formula	symmetry	system	functional	remark	result
AlWTiHf2N5	Imm2	+2% uniaxial strain along [010]	HLE17	-	electronic DOS in a window of about ±0.2 eV centered on the Fermi energy 0.440 states/eV per atom
tetragonal ordered Pd4Te0.5S0.5	P-4	shear strain of +3% between the [110] and [001] directions	r²SCAN	-	electronic DOS in a window of about ±0.2 eV centered on the Fermi energy 0.460 states/eV per atom; strain energy per atom 1.775 meV/atom; shearing stress (τ) 1.158 GPa
hexagonal SrAg3Al2	P6/mmm	-	r²SCAN+SOC	-	electronic DOS in a window of about ±0.2 eV centered on the Fermi energy 0.446 states/eV per atom
TaRu4Al3	P4/mmm	-	LAK	-	electronic DOS in a window of about ±0.2 eV centered on the Fermi energy 0.471 states/eV per atom
tetragonal CaCo2Pb2	I4/mmm	-	HISS+SOC	doubtful: the cells may be in different spin or electronic states, so their differences needn't come from the stated change	electronic DOS in a window of about ±0.2 eV centered on the Fermi energy 0.354 states/eV per atom
monoclinic Ti2W3Ni	C2	external pressure of 8 GPa	v2-sregTM	-	electronic DOS in a window of about ±0.2 eV centered on the Fermi energy 0.901 states/eV per atom
tetragonal ScTiFe2C	P4/mmm	lattice parameters set to ScMnFe2C values	HSE	-	electronic DOS in a window of about ±0.2 eV centered on the Fermi energy 0.385 states/eV per atom; spin polarisation near the Fermi level -7.82 %; maximum local spin moment 2.625 μB
rhombohedral Hf4Ir2Co	R-3m	-	DFT-LDA	-	electronic DOS in a window of about ±0.2 eV centered on the Fermi energy 0.798 states/eV per atom; spin polarisation near the Fermi level 4.81 %; maximum local spin moment 0.262 μB
B1 TaC	-	(111) in-plane biaxial strain of -3.6%, no out-of-plane cell relaxation	rVV10	-	electronic DOS in a window of about ±0.2 eV centered on the Fermi energy 0.296 states/eV per atom; average electron speed at the Fermi level 9.924 10⁵ m/s; strain energy per atom 75.76 meV/atom; average in-plane stress (σ_xx + σ_yy)/2 (tensile > 0) -31.64 GPa
TiC	P63/mmc	at 4 GPa	SCAN	-	electronic DOS in a window of about ±0.2 eV centered on the Fermi energy 0.237 states/eV per atom; average electron speed at the Fermi level 4.491 10⁵ m/s
trigonal MnFe2Co4Ni2	P3m1	-	rVV10	doubtful	electronic DOS in a window of about ±0.2 eV centered on the Fermi energy 1.415 states/eV per atom; spin polarisation near the Fermi level -29.85 %; maximum local spin moment 2.108 μB
orthorhombic ReFe	Pmma	lattice parameters set to MnFe values	HSE	-	electronic DOS in a window of about ±0.2 eV centered on the Fermi energy 0.527 states/eV per atom; average electron speed at the Fermi level 6.650 10⁵ m/s
Ni7Mg	Fm-3m	-1% biaxial strain in the (001) plane	GGA-PBEsol	-	electronic DOS in a window of about ±0.2 eV centered on the Fermi energy 1.258 states/eV per atom; spin polarisation near the Fermi level -62.73 %; maximum local spin moment 0.440 μB; E_MAE (easy axis > 0) -0.005 meV/atom; magnetocrystalline anisotropy energy density (positive for an easy axis) -0.068 MJ/m³; μ_orb of the most magnetic element 0.031 μB
tetragonal Sb5Te2	I4/mmm	-	OFR2	-	electronic DOS in a window of about ±0.2 eV centered on the Fermi energy 0.443 states/eV per atom
rhombohedral Ti3VCrN5	R3m	-	HSE	-	electronic DOS in a window of about ±0.2 eV centered on the Fermi energy 0.211 states/eV per atom; spin polarisation near the Fermi level -36.06 %; maximum local spin moment 2.513 μB
cubic MnPtNiGa	F-43m	external pressure of 4 GPa	r²SCAN	-	electronic DOS in a window of about ±0.2 eV centered on the Fermi energy 0.585 states/eV per atom; average electron speed at the Fermi level 5.140 10⁵ m/s; spin polarisation near the Fermi level -41.59 %; maximum local spin moment 3.825 μB